First-principles data

We ran ωB97X-D3(BJ) on the ligand redistribution Hf(CH₃)₃I(g) + Al(CH₃)₃(g) → Hf(CH₃)₄(g) + Al(CH₃)₂I(g) and found that its d(Hf–C) of the new bond in the first product is 2.22 angstrom, its Hf–C Mayer bond order in the first product (new bond) is 1.01, its partial atomic charge (Hirshfeld) on Hf in product 1 is 0.80 e, its Al-I distance (new bond, second product) is 2.47 angstrom, its Mayer bond order (MBO) of the newly formed Al–I bond in the second product is 1.13 and its Hirshfeld charge on Al in the second product is 0.53 e.